A Zn atom (bonded to 4 O; 2.91 Å from the defect) at an O vacancy (charge +2; the missing O was bonded to 1 In, 1 Ga and 1 Zn; nearest metals In at 2.1 Å, Zn at 2.2 Å, Ga at 2.4 Å, Zn at 2.9 Å and Zn at 3.0 Å) in InGaZnO₄ (amorphous) was studied in LAK on r2SCAN geometries (remark: such values missed their lab check; a learned potential made the glass), where its nuclear quadrupole coupling constant C_Q of ⁶⁷Zn equals 35.2 MHz.